First-principles data

According to r²SCAN+rVV10, NF3 on clean Ta(110) (coverage 0.81 per nm², intact) (remark: at best metastable, as a reacted form is lower in r2SCAN+rVV10) has a deformation energy of the surface of 0.07 eV, a deformation energy of the adsorbate of 0.01 eV, an interaction energy of the deformed adsorbate and surface of -0.43 eV, a nonlocal dispersion term of the adsorption energy of -0.22 eV, a zero-point energy change on adsorption of -0.01 eV and a highest harmonic wavenumber of the adsorbate of 813 cm-1. According to r²SCAN+rVV10, ZnEt2 adsorbed on amorphous Si3N4 with 4.3 F and 4.3 NH per nm² (coverage 0.86 per nm², intact) (remark: one small patch, and a learned potential made the glass; the surface is metastable, as it has a lower form) has a deformation energy of the surface of 0.01 eV, a deformation energy of the adsorbate of 0.02 eV, an interaction energy of the deformed adsorbate and surface of -0.77 eV and a nonlocal dispersion term of the adsorption energy of -0.45 eV. According to r²SCAN+rVV10, adsorbed atomic N on clean monoclinic ZrO2(001) (coverage 0.93 per nm²) (remark: distant slab atoms move, so it may depend on the cell's size; the surface is metastable, as it has a lower form; a bond of the surface opens) has a deformation energy of the surface of 2.43 eV, an interaction energy of the deformed adsorbate and surface of -4.77 eV, a nonlocal dispersion term of the adsorption energy of -0.14 eV, a zero-point energy change on adsorption of 0.10 eV and a highest harmonic wavenumber of the adsorbate of 1153 cm-1. According to r²SCAN+rVV10, SiH2Cl2/zb-ZnS(110) (clean) (coverage 0.82 per nm², intact) has a deformation energy of the surface of 0.05 eV, a deformation energy of the adsorbate of 0.02 eV, an interaction energy of the deformed adsorbate and surface of -0.69 eV, a nonlocal dispersion term of the adsorption energy of -0.30 eV, a zero-point energy change on adsorption of 0.02 eV and a highest harmonic wavenumber of the adsorbate of 2309 cm-1. At the r²SCAN+rVV10 level, MoCl5(ads) on freestanding ML-WS2 (coverage 0.72 per nm², intact) (remark: the gap nearly closes, so it's sensitive to the cell and method) shows a deformation energy of the surface of 0.00 eV, a deformation energy of the adsorbate of 0.00 eV, an interaction energy of the deformed adsorbate and surface of -0.50 eV, a nonlocal dispersion term of the adsorption energy of -0.36 eV, a zero-point energy change on adsorption of 0.01 eV and a highest harmonic wavenumber of the adsorbate of 440 cm-1. At the r²SCAN+rVV10 level, α-cristobalite SiO2(101) with 4.9 Cl per nm² and adsorbed WF6 (coverage 0.61 per nm², intact) shows a deformation energy of the surface of 0.01 eV, a deformation energy of the adsorbate of 0.00 eV, an interaction energy of the deformed adsorbate and surface of -0.32 eV and a nonlocal dispersion term of the adsorption energy of -0.22 eV.